Calculated properties

Formula, Symmetry, System, Functional, Remark, γ_surf [J m⁻²], observed
zinc-blende CdO, -, "(110) face, 10.9 Å thick film", optB88-vdW, -, 0.94, "CdO (Fm-3m): mean surface energy 0.5 J/m² (rough surface enthalpy from heat of dissolution of powder, heat of solution calorimetry)"
Li4AgCuSb2, R3m, "(11-20) face, 9.2 Å thick film", r²SCAN+D4, -, 0.62, -
LiI, Fm-3m, "(110) face, 10.6 Å thick film", GGA-PBE, -, 0.18, -
Si2N2O, Cmc21, "(010) face, 8.3 Å thick film", r²SCAN, doubtful: it includes the strain energy of another functional's geometry, 2.28, -
Li2Au5, C2/m, "(100) face, 9.4 Å thick film", PW91, doubtful: it includes the strain energy of another functional's geometry, 0.52, -
GaSn, I-4m2, "(100) face, 13.9 Å thick film", GGA-PBE, -, 0.28, -
TaSiC2, P63mc, "(10-10) face, 11.1 Å thick film", PET-MAD-S 1.6 (machine-learned potential), -, 1.78, -
AlBN2, R3m, "(11-20) face, 7.2 Å thick film", GGA-PBE, -, 1.08, -